DFT results

compound; space group; case; functional; remark; result
BiIn2Mg; P4/mmm; neutral C interstitial (C_i), 32-atom supercell, referenced to the pure elements; r²SCAN+D4+SOC; doubtful: it includes the strain energy of another functional's geometry; ΔEf 3.05 eV
Sn4Rh; C2/m; neutral antisite Rh on the Sn sublattice (Rh_Sn), 30-site supercell; hybrid DFT (HSE06); -; DOS within ~0.4 eV of EF 0.353 states/eV per atom
Al3CuMg3Ge2; P31m; neutral Al vacancy (V_Al), 27-site supercell; DFT (PBEsol); -; DOS within ~0.4 eV of EF 0.282 states/eV per atom
Au4Pd3Y; I4/mmm; (100) surface plane, 8.1 Å thin film; MACE-MPA-0 (machine-learned potential); -; surface energy γ 1.08 J m⁻²
SnGa2In; P4/nmm; (101) surface plane, 12.3 Å thin film; hybrid DFT (HSE06); -; electron work function 4.11 eV
Ag2CaSrAs2; P-3m1; (11-20) surface plane, 4.5 Å thin film; DFT (r2SCAN); -; surface energy γ 0.81 J m⁻²
RhIr3; P6_3/mmc; (0001) surface plane, 6.6 Å thin film; DFT (r2SCAN); -; DOS within ~0.2 eV of EF 1.690 states/eV per atom
CrZr7N8; R-3m; neutral Zr vacancy (V_Zr) (site 1 of 4), 48-site supercell; r²SCAN+rVV10; -; "DOS within ~0.4 eV of EF 0.269 states/eV per atom; spin polarisation in the vicinity of the Fermi level -9.05 %; net μ_spin per cell 7.319 μB; maximum spin magnetic moment on a single atom 2.405 μB"
BaSr2Cu; R3m; La substituting for Sr (site 2 of 2), 1 in 14; DFT (LDA); doubtful: it includes the strain energy of another functional's geometry; ΔE_sub 0.28 eV
Pd2IrCo3Y8; Pm; -; PET-OMat-S (machine-learned potential); -; "transverse elastic wave velocity in the polycrystal 2.006 km/s; elastic Debye temperature θD 238.2 K"
SiC; -; P substituting for Si in a sheet, 6.25% P; TASK; -; EA 2.17 eV
KRb3CdP2; R3m; -; DFT (PBEsol); -; "longitudinal wave velocity of the polycrystalline aggregate 2.979 km/s; transverse elastic wave velocity in the polycrystal 1.600 km/s; elastic Debye temperature θD 157.9 K"
MoTiZr3C5; Cm; neutral O interstitial (O_i), 30-site supercell; DFT (PBEsol); doubtful: the cells may differ in a second way, such as a distortion that only some of them made, so their differences needn't come from the stated change; DOS within ~0.4 eV of EF 0.216 states/eV per atom
ZrAuNi4; F-43m; -; SevenNet-0 (machine-learned potential); -; mean atomic volume 13.4 Å^3/atom
CuPS3; P42/mnm; Sn substituting for P, 1 in 8; DFT (r2SCAN); -; ΔE_sub 0.13 eV
Cu4Pt5; I4/mmm; -; DFT (PBEsol); -; "C33 272.9 GPa; C44 94.29 GPa; Poisson's ratio (Hill) 0.369; longitudinal wave velocity of the polycrystalline aggregate 4.377 km/s; transverse elastic wave velocity in the polycrystal 1.993 km/s; elastic Debye temperature θD 280.5 K"
cesium bromodiiodide; Pnma; (010) surface plane, 13.1 Å thin film; hybrid DFT (HSE06); -; calculated VBM–CBM gap 3.00 eV
Zr5CSb3; P63/mcm; neutral O interstitial, 36-atom cell, from the pure elements; hybrid DFT (HSE06); doubtful: it includes the strain energy of another functional's geometry; ΔEf -2.19 eV
AgPt5; P4/mmm; neutral Pt vacancy (V_Pt) (site 1 of 3), 24-atom simulation cell, Pt-rich chemical potentials; DFT (r2SCAN); -; ΔEf 0.43 eV
Cu4MnSe4; I-42m; (001) surface, 5.6 Å film; DFT (PBEsol); -; net magnetic moment μ 0.33 Bohr magnetons per atom
ZnBa2NAs; P2_1/m; (010) surface plane, 8.3 Å thin film; DFT (PBEsol); -; calculated direct gap Eg,dir 0.807 eV
In5Ag2Sr; Immm; -; PET-MAD-S 1.6 (machine-learned potential); -; heat of formation -0.27 eV atom⁻¹
WTa4; I4/m; (100) surface plane, 7.3 Å thin film; GAM; -; electron work function 3.94 eV
Mo13Nb3; Pm-3m; -; DFT (r2SCAN); -; mean atomic volume 16.0 Å^3/atom
SnGeO3; R-3; two-dimensional (2D) nanosheet, thickness 1 layer; hybrid DFT (HSE06); -; calculated direct gap Eg,dir 4.934 eV
Pd3NiCo4; P-6m2; -; DFT (PBEsol); -; heat of formation 0.09 eV atom⁻¹
BiAsS3; Pnma; -; DFT (PBEsol); -; "cell parameter a 9.214 Å; unit cell dimension b 3.773 Å; c lattice constant 12.99 Å; density 5.591 g cm⁻³; avg. NN distance rNN 2.506 Å; shortest interatomic contact 2.384 Å"
Co2BaB2; I4/mmm; (101) surface plane, 13.7 Å thin film; DFT (LDA); -; DOS within ~0.2 eV of EF 0.483 states/eV per atom
CaKAs; P4/nmm; neutral K self-interstitial (K_i), 24-atom supercell, referenced to the pure elements; hybrid DFT (HSE06); doubtful: it includes the strain energy of another functional's geometry; ΔEf 1.48 eV
SnGeSi4; I-4m2; (100) surface plane, 6.0 Å film with H-terminated surfaces; optPBE-vdW; -; valence band maximum below the vacuum level 4.75 eV
PdKH; Cmcm; -; hybrid DFT (HSE06); doubtful; hole conductivity effective mass (directional harmonic mean) 1.365 m_e
NiTiSi4; C2/m; neutral antisite Ni on the Si sublattice (Ni_Si) (next to 1 Ni, 3 Si and 3 Ti), 36-atom supercell, referenced to the pure elements; BEEF-vdW; doubtful: it includes the strain energy of another functional's geometry; ΔEf 0.20 eV